First-principles data

Compound & Space group & System & Method & Closest rhenium–silicon distance, charge state 0 [Å] & Re dopant offset from the lattice site at q = 0 [Å] & Closest rhenium–silicon distance, charge state -1 [Å] & Re dopant offset from the lattice site at q = -1 [Å] \\
\hline
GeSi3 & P-4m2 & Re on Si's site, an ordered alloy, on the 1c site with 4 Si neighbours at a mean 2.36 Å & DD-RSH-CAM & 2.36 & 0.03 & 2.33 & 0.02 \\